Simulation summary

N_O in low-density a-InGaZnO4 (5.53 g/cm³), at an O site originally bonded to In at 2.13 Å, In at 2.16 Å, In at 2.22 Å, In at 2.34 Å / HSE06 (relaxed in HSE06) (remark: a learned potential made the glass; not checked against measurements, and a related check on crystals missed; the RPA puts such levels lower in energy; one site in one model) / E_CBM - E(-/+): 0.97 eV